Crystal, Space group, Case, Method, Result
GaAlTe2 (gallium aluminum telluride), P3m1, "2D sheet, 2L", HSE06@PBE, calculated band gap Eg 1.98 eV
L10 TiGa, -, "(1 0 1) surface, 9.1 Å thick film", DFT-PBEsol, nearest-neighbor distance averaged over all atoms 2.733 Å; slab thickness d between the centres of the outermost atoms 7.051 Å; closest atom–atom distance 2.720 Å